Relaxed structures from a DFT study of these cases:
- bis(ethylcyclopentadienyl)ruthenium adsorbed on a full inhibitor layer of (dimethylamino)dimethyl(octyl)silane (bound by SiMe2(nOct)(NMe2) → SiC12H28N* + ½ H2; 1.3 per nm²) on bare Cu(111)
- the reaction Ru(EtCp)2 → C14H17Ru* + H* (by C-H scission; Ru(EtCp)2 = bis(ethylcyclopentadienyl)ruthenium) at a full inhibitor layer of (dimethylamino)dimethyl(octyl)silane (bound by SiMe2(nOct)(NMe2) → SiC12H28N* + ½ H2; 1.3 per nm²) on bare Cu(111)
- the reaction Ru(EtCp)2 → Ru(EtCp)* + EtCp* (Ru(EtCp)2 = bis(ethylcyclopentadienyl)ruthenium) at a full inhibitor layer of (dimethylamino)dimethyl(octyl)silane (bound by SiMe2(nOct)(NMe2) → SiC12H28N* + ½ H2; 1.3 per nm²) on bare Cu(111)
- bis(ethylcyclopentadienyl)ruthenium adsorbed on a full inhibitor layer of (dimethylamino)dimethyl(octyl)silane (bound by SiMe2(nOct)(NMe2) → SiC12H28N* + ½ H2; 1.3 per nm²), less one molecule per cell, on bare Cu(111)
- the reaction Ru(EtCp)2 → C14H17Ru* + H* (by C-H scission; Ru(EtCp)2 = bis(ethylcyclopentadienyl)ruthenium) at a full inhibitor layer of (dimethylamino)dimethyl(octyl)silane (bound by SiMe2(nOct)(NMe2) → SiC12H28N* + ½ H2; 1.3 per nm²), less one molecule per cell, on bare Cu(111)

They can include metastable forms and reference structures, such as a clean host or a free molecule. Learned potentials proposed many of the starting structures, and made any amorphous part.

A slab (C38Cu108H74N2RuSi2), relaxed in r2SCAN+rVV10 with the first 54 atoms held:
225
Lattice="13.0813 0 0 -6.5407 11.3288 0 0 0 30" pbc="T T F"
Cu 2.907 0 6
Cu 7.267 0 6
Cu 11.628 0 6
Cu 0.727 1.259 6
Cu 5.087 1.259 6
Cu 9.448 1.259 6
Cu -1.454 2.518 6
Cu 2.907 2.518 6
Cu 7.267 2.518 6
Cu 0.727 3.776 6
Cu 5.087 3.776 6
Cu 9.448 3.776 6
Cu -1.454 5.035 6
Cu 2.907 5.035 6
Cu 7.267 5.035 6
Cu -3.634 6.294 6
Cu 0.727 6.294 6
Cu 5.087 6.294 6
Cu -1.454 7.553 6
Cu 2.907 7.553 6
Cu 7.267 7.553 6
Cu -3.634 8.811 6
Cu 0.727 8.811 6
Cu 5.087 8.811 6
Cu -5.814 10.07 6
Cu -1.453 10.07 6
Cu 2.907 10.07 6
Cu 1.454 0 8.056
Cu 5.814 0 8.056
Cu 10.174 0 8.056
Cu -0.727 1.259 8.056
Cu 3.634 1.259 8.056
Cu 7.994 1.259 8.056
Cu 1.454 2.518 8.056
Cu 5.814 2.518 8.056
Cu 10.174 2.518 8.056
Cu -0.727 3.776 8.056
Cu 3.634 3.776 8.056
Cu 7.994 3.776 8.056
Cu -2.907 5.035 8.056
Cu 1.454 5.035 8.056
Cu 5.814 5.035 8.056
Cu -0.727 6.294 8.056
Cu 3.634 6.294 8.056
Cu 7.994 6.294 8.056
Cu -2.907 7.553 8.056
Cu 1.454 7.553 8.056
Cu 5.814 7.553 8.056
Cu -5.087 8.811 8.056
Cu -0.727 8.811 8.056
Cu 3.634 8.811 8.056
Cu -2.907 10.07 8.056
Cu 1.454 10.07 8.056
Cu 5.814 10.07 8.056
Cu 6.547 1.216 10.117
Cu 10.897 1.246 10.091
Cu 2.174 1.25 10.078
Cu -0.007 2.499 10.086
Cu 4.364 2.524 10.103
Cu 8.718 2.507 10.079
Cu 2.18 3.788 10.137
Cu 6.525 3.772 10.088
Cu 10.894 3.762 10.092
Cu -0.018 5.019 10.08
Cu 4.328 5.028 10.147
Cu 8.697 5.023 10.11
Cu -2.189 6.28 10.082
Cu 2.178 6.261 10.119
Cu 6.523 6.281 10.099
Cu 4.375 7.516 10.113
Cu 8.719 7.536 10.085
Cu 0.003 7.559 10.099
Cu -2.177 8.821 10.135
Cu 2.175 8.804 10.078
Cu 6.539 8.801 10.082
Cu -4.37 10.059 10.088
Cu -0.029 10.062 10.139
Cu 4.335 10.06 10.105
Cu -2.181 11.298 10.126
Cu 2.166 11.317 10.096
Cu 6.535 11.314 10.09
Cu 0.706 1.247 12.128
Cu 5.08 1.256 12.098
Cu 9.465 1.272 12.11
Cu 2.893 2.482 12.101
Cu 7.284 2.481 12.077
Cu 11.611 2.504 12.144
Cu 0.67 3.745 12.105
Cu 9.441 3.768 12.129
Cu -1.479 5.013 12.136
Cu 7.279 5.031 12.148
Cu 0.677 6.273 12.094
Cu 9.44 6.285 12.131
Cu -1.476 7.521 12.102
Cu 2.922 7.518 12.067
Cu 7.271 7.566 12.109
Cu -3.672 8.792 12.115
Cu 0.73 8.768 12.129
Cu 5.091 8.801 12.095
Cu 7.254 10.064 12.136
Cu -3.679 11.322 12.111
Cu 5.086 11.32 12.126
Cu 5.088 3.757 12.154
Cu 5.1 6.252 12.234
Cu 2.921 10.069 12.151
Cu 0.748 11.276 12.221
Cu -1.511 10.071 12.34
Cu 2.822 5.016 12.353
C 1.352 10.041 13.863
C 5.576 5.205 13.96
H 1.229 8.944 14.034
H 5.571 4.107 14.135
H 6.558 5.52 14.344
H 2.364 10.236 14.258
H 6.288 1.682 14.357
H 3.523 8.046 14.393
H 7.892 3.605 14.474
H 1.818 3.082 14.6
N 2.738 4.985 14.602
H 5.996 8.167 14.56
H -2.596 8.275 14.638
N -1.47 10.064 14.619
H 3.584 3.039 14.683
H 0.637 5.141 14.741
H -0.849 8.03 14.666
H -3.537 10.471 14.698
H 8.8 1.366 14.79
H 1.496 6.686 14.792
H -5.883 10.228 14.828
H 4.718 10.295 14.814
H 4.035 0.568 14.876
H -0.405 1.127 14.967
C 2.696 3.573 15.034
H 9.191 5.82 15.026
C -1.657 8.663 15.045
H 10.237 3.536 15.075
C 1.53 5.647 15.124
Si 4.261 5.782 15.136
Si 0.14 10.696 15.109
C -2.606 10.843 15.141
C 6.683 1.228 15.28
C 4.031 7.636 15.279
C 8.097 1.764 15.539
C 8.156 3.282 15.494
C 5.376 8.348 15.453
C 5.27 9.855 15.659
C 6.645 10.509 15.737
C 0.094 0.7 15.849
H 1.131 1.06 15.804
C 9.52 3.851 15.845
C 9.539 5.373 15.97
H 6.014 1.549 16.089
H 2.64 3.486 16.127
H -2.505 5.712 16.096
H 3.379 7.846 16.138
H -1.693 8.582 16.139
H 7.379 3.689 16.15
H 1.496 5.617 16.224
H -2.691 10.749 16.234
H 5.93 7.911 16.294
H -0.785 3.265 16.431
H 8.463 7.904 16.394
H 8.457 1.414 16.515
H 4.683 10.063 16.562
H 7.204 10.083 16.581
H 0.727 8.89 16.742
H 9.863 3.41 16.79
C 0.597 9.974 16.787
H 4.912 4.116 16.896
C 4.625 5.17 16.873
H 7.65 5.615 16.987
H 11.446 1.021 17.105
C -0.561 1.24 17.116
C 8.699 5.896 17.131
H 1.552 10.402 17.107
C -0.361 2.74 17.295
H 0.712 2.959 17.287
H 5.445 5.744 17.315
C 8.78 7.405 17.318
H 3.759 5.284 17.533
H -3.256 7.689 17.474
H -0.138 10.189 17.567
H 5.006 0.555 17.807
H -0.153 0.715 17.993
H 2.325 0.839 18.035
H 9.019 5.4 18.058
H 6.919 3.093 18.161
C 4.493 1.336 18.346
H 6.88 7.689 18.337
C 3.076 1.482 18.471
C 7.942 7.899 18.49
H 11.031 3.069 18.621
C -0.976 3.271 18.583
H -5.033 8.977 18.638
H -0.839 4.35 18.684
H -2.175 9.561 18.775
H -1.086 8.176 18.969
C 5.135 2.393 19.069
C 6.611 2.64 19.113
H 7.127 1.675 19.166
C 2.832 2.637 19.279
H 8.24 7.403 19.418
H -0.528 2.791 19.457
C -1.756 8.856 19.498
H 1.864 3.019 19.564
C 4.097 3.194 19.645
H -2.583 8.266 19.896
H 6.648 4.548 20.141
H -0.123 10.078 20.208
C 7.058 3.542 20.254
H 8.145 3.631 20.276
H 4.244 4.075 20.252
Ru 3.958 1.172 20.441
C -1.021 9.596 20.608
H -3.968 9.977 20.941
H 6.723 3.148 21.216
C -1.853 10.631 21.3
H -0.67 8.87 21.352
C -3.283 10.671 21.402
C 5.195 0.408 22.055
C 2.892 0.465 22.208
H 6.241 0.653 22.176
H 1.886 0.763 22.461
C 4.092 1.125 22.613
H 4.153 2.01 23.228

A slab (C38Cu108H74N2RuSi2), relaxed in r2SCAN+rVV10 with the first 54 atoms held:
225
Lattice="13.0813 0 0 -6.5407 11.3288 0 0 0 30" pbc="T T F"
Cu 2.907 0 6
Cu 7.267 0 6
Cu 11.628 0 6
Cu 0.727 1.259 6
Cu 5.087 1.259 6
Cu 9.448 1.259 6
Cu -1.454 2.518 6
Cu 2.907 2.518 6
Cu 7.267 2.518 6
Cu 0.727 3.776 6
Cu 5.087 3.776 6
Cu 9.448 3.776 6
Cu -1.454 5.035 6
Cu 2.907 5.035 6
Cu 7.267 5.035 6
Cu -3.634 6.294 6
Cu 0.727 6.294 6
Cu 5.087 6.294 6
Cu -1.454 7.553 6
Cu 2.907 7.553 6
Cu 7.267 7.553 6
Cu -3.634 8.811 6
Cu 0.727 8.811 6
Cu 5.087 8.811 6
Cu -5.814 10.07 6
Cu -1.453 10.07 6
Cu 2.907 10.07 6
Cu 1.454 0 8.056
Cu 5.814 0 8.056
Cu 10.174 0 8.056
Cu -0.727 1.259 8.056
Cu 3.634 1.259 8.056
Cu 7.994 1.259 8.056
Cu 1.454 2.518 8.056
Cu 5.814 2.518 8.056
Cu 10.174 2.518 8.056
Cu -0.727 3.776 8.056
Cu 3.634 3.776 8.056
Cu 7.994 3.776 8.056
Cu -2.907 5.035 8.056
Cu 1.454 5.035 8.056
Cu 5.814 5.035 8.056
Cu -0.727 6.294 8.056
Cu 3.634 6.294 8.056
Cu 7.994 6.294 8.056
Cu -2.907 7.553 8.056
Cu 1.454 7.553 8.056
Cu 5.814 7.553 8.056
Cu -5.087 8.811 8.056
Cu -0.727 8.811 8.056
Cu 3.634 8.811 8.056
Cu -2.907 10.07 8.056
Cu 1.454 10.07 8.056
Cu 5.814 10.07 8.056
Cu 6.547 1.216 10.116
Cu 10.897 1.246 10.091
Cu 2.174 1.25 10.078
Cu -0.007 2.498 10.086
Cu 4.363 2.524 10.103
Cu 8.718 2.507 10.079
Cu 2.18 3.788 10.137
Cu 6.525 3.772 10.088
Cu 10.894 3.762 10.092
Cu -0.018 5.019 10.079
Cu 4.328 5.028 10.148
Cu 8.697 5.022 10.109
Cu -2.19 6.28 10.082
Cu 2.178 6.26 10.119
Cu 6.522 6.281 10.1
Cu 4.375 7.515 10.113
Cu 8.718 7.536 10.085
Cu 0.002 7.559 10.099
Cu -2.178 8.82 10.134
Cu 2.175 8.804 10.078
Cu 6.539 8.8 10.082
Cu -4.37 10.058 10.088
Cu -0.03 10.062 10.139
Cu 4.335 10.06 10.105
Cu -2.181 11.298 10.126
Cu 2.166 11.316 10.095
Cu 6.535 11.313 10.09
Cu 0.706 1.247 12.128
Cu 5.08 1.256 12.099
Cu 9.465 1.272 12.109
Cu 2.893 2.481 12.101
Cu 7.284 2.481 12.077
Cu 11.611 2.503 12.144
Cu 0.669 3.744 12.105
Cu 9.441 3.768 12.129
Cu -1.479 5.013 12.136
Cu 7.279 5.03 12.146
Cu 0.677 6.273 12.094
Cu 9.44 6.284 12.13
Cu -1.476 7.521 12.102
Cu 2.922 7.518 12.067
Cu 7.27 7.565 12.11
Cu -3.673 8.792 12.116
Cu 0.73 8.768 12.128
Cu 5.091 8.801 12.096
Cu 7.254 10.063 12.137
Cu -3.679 11.322 12.112
Cu 5.085 11.32 12.126
Cu 5.087 3.757 12.155
Cu 5.099 6.251 12.237
Cu 2.921 10.069 12.15
Cu 0.748 11.276 12.22
Cu -1.512 10.07 12.34
Cu 2.82 5.015 12.354
C 1.353 10.042 13.861
C 5.567 5.206 13.966
H 1.231 8.945 14.033
H 5.566 4.109 14.139
H 6.548 5.525 14.349
H 2.365 10.238 14.256
H 6.286 1.682 14.351
H 3.514 8.043 14.392
H 7.884 3.608 14.47
H 1.808 3.081 14.599
N 2.727 4.983 14.604
H 5.987 8.164 14.567
H -2.588 8.268 14.638
N -1.468 10.061 14.618
H 3.573 3.038 14.686
H 0.627 5.139 14.738
H -0.84 8.029 14.661
H -3.536 10.46 14.702
H 8.798 1.371 14.788
H 1.485 6.685 14.79
H -5.891 10.227 14.835
H 4.711 10.294 14.812
H 4.031 0.561 14.876
H -0.41 1.128 14.973
C 2.684 3.571 15.035
H 9.185 5.824 15.01
C -1.649 8.659 15.043
H 10.23 3.542 15.069
C 1.518 5.646 15.123
Si 4.249 5.781 15.141
Si 0.142 10.697 15.107
C -2.606 10.836 15.143
C 6.68 1.23 15.276
C 4.019 7.636 15.281
C 8.094 1.768 15.536
C 8.149 3.286 15.489
C 5.364 8.347 15.457
C 5.259 9.855 15.661
C 6.634 10.508 15.743
H 1.123 1.057 15.817
C 9.512 3.859 15.839
C 0.085 0.699 15.856
C 9.529 5.381 15.958
H 6.01 1.55 16.083
H 2.626 3.484 16.129
H 7.372 3.692 16.147
H -2.516 5.721 16.087
H 3.364 7.848 16.137
H -1.683 8.577 16.137
H 1.482 5.616 16.223
H -2.687 10.742 16.236
H 5.916 7.912 16.3
H -0.781 3.266 16.439
H 8.452 7.917 16.38
H 8.453 1.42 16.514
H 4.669 10.065 16.561
H 7.19 10.08 16.588
H 0.727 8.894 16.744
H 9.856 3.421 16.785
C 0.602 9.979 16.784
H 4.892 4.113 16.9
C 4.607 5.167 16.88
H 7.634 5.633 16.962
H 11.432 1.024 17.105
C -0.574 1.238 17.122
C 8.684 5.908 17.113
H 1.56 10.404 17.098
C -0.369 2.737 17.306
H 0.706 2.95 17.31
H 5.426 5.739 17.326
C 8.773 7.416 17.302
H 3.738 5.282 17.536
H -3.261 7.694 17.451
H -0.128 10.201 17.567
H 5.018 0.563 17.798
H -0.173 0.709 17.999
H 8.996 5.41 18.043
H 2.332 0.76 18.076
H 6.852 3.196 18.159
C 4.489 1.326 18.347
H 6.882 7.709 18.335
C 3.07 1.426 18.5
C 7.947 7.914 18.48
H 11.012 3.074 18.615
C -0.994 3.268 18.589
H -5.022 8.991 18.628
H -0.85 4.346 18.695
H -2.172 9.539 18.738
H -1.087 8.146 18.894
H 7.126 1.741 19.09
C 5.111 2.398 19.069
C 6.58 2.69 19.094
C 2.805 2.565 19.323
H 8.25 7.416 19.406
C -1.738 8.827 19.445
H -0.559 2.783 19.467
H 1.83 2.909 19.636
C 4.057 3.16 19.672
H -2.557 8.239 19.862
H -0.081 10.038 20.118
H 6.579 4.548 20.213
C 7.025 3.553 20.266
H 8.109 3.679 20.265
H 4.187 4.034 20.292
Ru 3.998 1.129 20.446
C -0.969 9.555 20.539
H -3.905 9.935 20.976
H 6.729 3.101 21.215
H -0.599 8.821 21.266
C -1.777 10.586 21.265
C -3.203 10.625 21.419
C 5.297 0.364 22.003
H 6.346 0.613 22.079
C 3 0.416 22.242
H 2.003 0.716 22.528
C 4.214 1.077 22.605
H 4.297 1.966 23.213

A slab (C24Cu108H56N2Si2), relaxed in r2SCAN+rVV10 with the first 54 atoms held:
192
Lattice="13.0813 0 0 -6.5407 11.3288 0 0 0 27.5" pbc="T T F"
Cu 2.907 0 6
Cu 7.267 0 6
Cu 11.628 0 6
Cu 0.727 1.259 6
Cu 5.087 1.259 6
Cu 9.448 1.259 6
Cu -1.454 2.518 6
Cu 2.907 2.518 6
Cu 7.267 2.518 6
Cu 0.727 3.776 6
Cu 5.087 3.776 6
Cu 9.448 3.776 6
Cu -1.454 5.035 6
Cu 2.907 5.035 6
Cu 7.267 5.035 6
Cu -3.634 6.294 6
Cu 0.727 6.294 6
Cu 5.087 6.294 6
Cu -1.454 7.553 6
Cu 2.907 7.553 6
Cu 7.267 7.553 6
Cu -3.634 8.811 6
Cu 0.727 8.811 6
Cu 5.087 8.811 6
Cu -5.814 10.07 6
Cu -1.453 10.07 6
Cu 2.907 10.07 6
Cu 1.454 0 8.055
Cu 5.814 0 8.055
Cu 10.174 0 8.055
Cu -0.727 1.259 8.055
Cu 3.634 1.259 8.055
Cu 7.994 1.259 8.055
Cu 1.454 2.518 8.055
Cu 5.814 2.518 8.055
Cu 10.174 2.518 8.055
Cu -0.727 3.776 8.055
Cu 3.634 3.776 8.055
Cu 7.994 3.776 8.055
Cu -2.907 5.035 8.055
Cu 1.454 5.035 8.055
Cu 5.814 5.035 8.055
Cu -0.727 6.294 8.055
Cu 3.634 6.294 8.055
Cu 7.994 6.294 8.055
Cu -2.907 7.553 8.055
Cu 1.454 7.553 8.055
Cu 5.814 7.553 8.055
Cu -5.087 8.811 8.055
Cu -0.727 8.811 8.055
Cu 3.634 8.811 8.055
Cu -2.907 10.07 8.055
Cu 1.454 10.07 8.055
Cu 5.814 10.07 8.055
Cu 6.55 1.215 10.127
Cu 10.895 1.247 10.087
Cu 2.171 1.26 10.08
Cu -0.011 2.513 10.09
Cu 4.349 2.504 10.083
Cu 8.712 2.508 10.089
Cu 2.165 3.771 10.093
Cu 6.524 3.758 10.082
Cu 10.893 3.769 10.097
Cu -0.009 5.029 10.094
Cu 4.346 5.022 10.088
Cu 8.712 5.015 10.091
Cu -2.187 6.283 10.081
Cu 2.176 6.288 10.097
Cu 6.534 6.284 10.1
Cu 8.701 7.53 10.088
Cu 0.01 7.559 10.119
Cu 4.367 7.56 10.128
Cu -2.165 8.819 10.117
Cu 2.171 8.804 10.1
Cu 6.529 8.795 10.097
Cu 4.359 10.041 10.144
Cu -4.384 10.055 10.089
Cu -0.026 10.059 10.148
Cu -2.178 11.299 10.119
Cu 2.165 11.313 10.101
Cu 6.538 11.311 10.103
Cu 2.847 0.015 12.082
Cu 11.608 0.029 12.121
Cu 0.706 1.267 12.126
Cu 5.063 1.275 12.095
Cu 9.445 1.274 12.106
Cu 2.887 2.518 12.128
Cu 7.259 2.503 12.105
Cu 11.622 2.522 12.136
Cu 0.712 3.769 12.141
Cu 5.073 3.755 12.129
Cu 9.444 3.765 12.139
Cu -1.46 5.021 12.138
Cu 2.886 5.013 12.136
Cu 7.262 4.995 12.12
Cu 5.068 6.231 12.107
Cu 0.724 6.275 12.138
Cu 9.441 6.26 12.119
Cu -1.462 7.512 12.102
Cu 2.923 7.524 12.13
Cu -3.645 8.769 12.053
Cu 2.931 10.059 12.133
Cu 7.252 7.505 12.153
Cu 0.721 8.793 12.173
Cu 7.253 10.058 12.151
Cu 0.725 11.283 12.242
Cu 5.126 8.785 12.296
Cu -1.552 10.087 12.326
C 6.594 8.761 13.872
C 1.077 10.109 13.945
H 7.189 7.853 14.118
H 0.999 9.011 14.12
H 7.312 9.588 14.087
H 2.087 10.344 14.31
H 5.84 1.816 14.467
H -2.923 8.378 14.525
N -1.773 10.154 14.545
H 8.331 1.627 14.571
H -3.834 10.599 14.558
H 5.549 11.282 14.58
H 3.753 0.684 14.695
H 5.446 6.28 14.683
H -1.188 8.113 14.69
H 9.737 3.628 14.776
H 7.297 3.893 14.902
H 3.764 5.805 14.9
H 3.889 10.903 14.897
C -2.01 8.768 14.992
C -2.907 10.975 15.007
Si -0.19 10.781 15.129
C 6.327 1.316 15.317
C 4.558 6.444 15.304
N 4.147 7.841 15.276
Si 5.449 9.004 15.335
C 4.893 10.801 15.325
H 8.913 5.932 15.383
C 7.748 1.865 15.476
H 2.124 7.443 15.646
C 7.829 3.369 15.711
C 9.278 3.838 15.754
H -2.548 5.563 15.938
C 9.477 5.31 16.093
C 2.947 8.037 16.066
H -2.13 8.715 16.08
H 2.648 9.083 16.063
H -3.017 10.933 16.101
H 5.728 1.566 16.203
H 8.262 1.358 16.301
H 4.787 6.096 16.325
H 11.404 1.332 16.407
H 9.833 3.229 16.481
C 11.51 0.265 16.634
H 7.307 3.618 16.643
H 6.878 7.665 16.859
C 6.486 8.686 16.874
H 0.223 9.018 16.886
H 7.342 9.363 16.933
C 0.046 10.095 16.865
H 12.497 0.149 17.096
H 3.076 7.722 17.116
H 2.919 11.269 17.105
H -3.856 7.789 17.238
H 0.897 10.579 17.35
C 9.085 5.667 17.525
H -0.834 10.303 17.482
H 7.996 5.619 17.641
C 3.884 11.192 17.62
H 5.908 8.803 17.796
H -2.411 7.062 17.911
H 3.994 10.134 17.881
C -3.507 7.043 17.959
H 9.493 4.911 18.209
H 10.549 1.76 18.619
C 10.376 0.711 18.887
H 8.252 1.01 18.969
H 2.099 9.866 19.15
C -3.973 7.429 19.355
H 8.018 7.467 19.402
H 11.196 0.426 19.556
C 9.04 0.607 19.62
H -3.592 8.409 19.651
H 0.21 8.457 20.049
C 2.113 10.519 20.03
H -3.634 6.701 20.096
H 0.012 10.945 20.06
H 9.054 1.248 20.508
H 2.879 10.107 20.7
C 0.749 10.449 20.704
C 0.301 9.021 20.981
H -0.667 8.991 21.483
H 1.023 8.499 21.613
H 0.773 11.023 21.636

A slab (C38Cu108H74N2RuSi2), relaxed in r2SCAN+rVV10 with the first 54 atoms held:
225
Lattice="13.0813 0 0 -6.5407 11.3288 0 0 0 30" pbc="T T F"
Cu 2.907 0 6
Cu 7.267 0 6
Cu 11.628 0 6
Cu 0.727 1.259 6
Cu 5.087 1.259 6
Cu 9.448 1.259 6
Cu -1.454 2.518 6
Cu 2.907 2.518 6
Cu 7.267 2.518 6
Cu 0.727 3.776 6
Cu 5.087 3.776 6
Cu 9.448 3.776 6
Cu -1.454 5.035 6
Cu 2.907 5.035 6
Cu 7.267 5.035 6
Cu -3.634 6.294 6
Cu 0.727 6.294 6
Cu 5.087 6.294 6
Cu -1.454 7.553 6
Cu 2.907 7.553 6
Cu 7.267 7.553 6
Cu -3.634 8.811 6
Cu 0.727 8.811 6
Cu 5.087 8.811 6
Cu -5.814 10.07 6
Cu -1.453 10.07 6
Cu 2.907 10.07 6
Cu 1.454 0 8.056
Cu 5.814 0 8.056
Cu 10.174 0 8.056
Cu -0.727 1.259 8.056
Cu 3.634 1.259 8.056
Cu 7.994 1.259 8.056
Cu 1.454 2.518 8.056
Cu 5.814 2.518 8.056
Cu 10.174 2.518 8.056
Cu -0.727 3.776 8.056
Cu 3.634 3.776 8.056
Cu 7.994 3.776 8.056
Cu -2.907 5.035 8.056
Cu 1.454 5.035 8.056
Cu 5.814 5.035 8.056
Cu -0.727 6.294 8.056
Cu 3.634 6.294 8.056
Cu 7.994 6.294 8.056
Cu -2.907 7.553 8.056
Cu 1.454 7.553 8.056
Cu 5.814 7.553 8.056
Cu -5.087 8.811 8.056
Cu -0.727 8.811 8.056
Cu 3.634 8.811 8.056
Cu -2.907 10.07 8.056
Cu 1.454 10.07 8.056
Cu 5.814 10.07 8.056
Cu 6.543 1.225 10.121
Cu 2.174 1.252 10.082
Cu 10.901 1.267 10.096
Cu -0.006 2.513 10.125
Cu 4.346 2.509 10.075
Cu 8.711 2.502 10.077
Cu -2.175 3.781 10.123
Cu 2.131 3.765 10.141
Cu 6.527 3.764 10.077
Cu 0.001 5.003 10.112
Cu 4.37 5.049 10.122
Cu 8.71 5.021 10.08
Cu -2.178 6.26 10.076
Cu 2.181 6.299 10.139
Cu 6.533 6.286 10.091
Cu 4.346 7.529 10.128
Cu 8.698 7.532 10.102
Cu 0.005 7.556 10.07
Cu -2.169 8.805 10.127
Cu 2.194 8.784 10.124
Cu 6.539 8.792 10.087
Cu -4.364 10.059 10.072
Cu -0.025 10.063 10.133
Cu 4.341 10.057 10.092
Cu -2.173 11.295 10.125
Cu 2.158 11.313 10.084
Cu 6.536 11.324 10.076
Cu 11.63 0.001 12.089
Cu 0.735 1.209 12.12
Cu 5.066 1.256 12.105
Cu 9.444 1.279 12.09
Cu 2.904 2.488 12.116
Cu 7.258 2.515 12.105
Cu 5.077 3.75 12.105
Cu 9.421 3.769 12.122
Cu 2.897 4.994 12.099
Cu 7.272 4.985 12.095
Cu 0.733 6.291 12.116
Cu 9.429 6.263 12.099
Cu -1.475 7.51 12.089
Cu -3.682 8.78 12.082
Cu 0.736 8.798 12.093
Cu 5.075 8.841 12.088
Cu -5.814 10.069 12.101
Cu 2.917 10.09 12.126
Cu -3.661 11.316 12.098
Cu 11.6 2.512 12.165
Cu -1.464 5.001 12.241
Cu 5.145 6.305 12.22
Cu 7.251 7.542 12.184
Cu 0.726 11.327 12.217
Cu 2.93 7.527 12.32
Cu -1.513 10.027 12.314
Cu 0.695 3.69 12.39
H -0.71 6.337 13.012
C 6.101 6.975 14
H 1.315 9.356 14.024
C 1.212 10.453 13.976
C -0.36 3.58 14.109
H 7.038 7.553 14.16
H 11.735 1.561 14.415
H 5.457 1.729 14.435
H 2.318 5.324 14.392
H 6.342 5.974 14.376
H 2.151 10.846 14.388
H 3.002 1.861 14.518
H 4.083 5.248 14.471
H -2.236 7.811 14.526
N -1.558 9.806 14.524
H 5.918 9.88 14.547
H 7.948 1.831 14.623
H -0.484 7.983 14.583
H -3.055 11.259 14.604
N 3.268 7.203 14.713
H -3.646 9.598 14.686
H 4.208 10.104 14.681
C -1.1 2.54 14.812
H 6.749 3.97 14.802
H 9.227 3.709 14.89
H 0.259 5.575 14.934
C 3.202 5.745 14.887
C -1.417 8.404 14.949
C -2.852 10.278 15.017
C -0.24 4.632 15.1
H 8.303 6.075 15.081
Si -0.191 10.809 15.129
H 1.241 7.501 15.167
Si 4.904 7.76 15.175
C 5.061 9.644 15.197
C 5.974 1.306 15.31
C 2.581 1.88 15.517
C 7.313 2.026 15.502
H 1.275 0.058 15.576
H -3.152 5.798 15.633
C 2.222 7.766 15.564
H 2.301 8.848 15.614
C 7.257 3.54 15.678
C 8.683 4.073 15.773
Ru 0.693 2.84 15.947
C 8.881 5.579 15.867
H 3.117 5.5 15.951
H -1.452 8.308 16.042
C 1.668 0.932 16.075
C -1.441 2.978 16.13
H -2.885 10.336 16.115
H 5.314 1.466 16.171
C -0.901 4.288 16.321
H 12.124 0.021 16.419
H 7.853 1.599 16.359
H 3.537 3.689 16.387
C 2.837 2.879 16.496
H 8.018 8.142 16.505
H 9.167 3.599 16.635
H 6.662 3.803 16.561
H 2.276 7.366 16.589
C 5.254 10.315 16.566
H 11.083 2.402 16.855
H 5.365 6.009 16.876
C 5.158 7.081 16.914
H -3.379 7.951 16.911
C 0.12 10.234 16.899
H 3.243 10.97 16.935
H 0.458 9.201 16.982
H 6.06 9.817 17.12
C 8.537 6.181 17.225
C -4.388 7.697 17.248
H -1.767 5.969 17.296
C 1.356 1.368 17.4
H 6.003 7.559 17.408
H 3.55 9.307 17.375
C 3.984 10.307 17.404
H 0.874 10.865 17.374
C -1.042 5.176 17.52
H 7.517 5.911 17.512
H -0.799 10.332 17.489
H 4.284 7.225 17.556
C 2.079 2.577 17.669
H -0.09 5.687 17.693
H 9.188 5.743 17.991
H 0.688 0.871 18.09
H 1.986 5.3 18.198
H 3.648 4.795 18.499
C -4.629 8.322 18.615
H -4.528 9.409 18.582
H 10.59 4.044 18.671
H 2.043 8.936 18.713
C -1.479 4.441 18.779
H 11.163 0.384 18.907
C 2.626 4.735 18.878
C 4.187 10.707 18.859
C 2.16 3.288 18.984
H -0.816 3.599 18.985
H 7.452 8.091 18.992
H 8.722 0.059 19.248
H -0.042 7.72 19.328
H -3.912 7.941 19.347
H 4.924 10.031 19.311
H 1.189 3.241 19.483
H 2.853 2.735 19.631
H -1.475 5.106 19.645
C 2.235 9.295 19.729
C 2.894 10.67 19.675
H 2.608 5.226 19.852
H 0.27 10.074 20.091
H 2.928 8.573 20.181
C 0.192 7.944 20.373
C 0.913 9.281 20.487
H 3.094 11.014 20.696
H 0.811 7.126 20.753
H -0.746 7.94 20.932
H 1.089 9.525 21.541
